Computed values

wurtzite GaN [P6₃mc, no. 186], Mn_Ga-Beᵢ complex, minimum-energy configuration at every charge state by DFT-HSE06 (remark: the pair may not be bound; a charge isn't stable at this strain; not checked against measurements) -> defect level E(+3/+2) − E_v, (001) biaxial strain of +2% -0.089 eV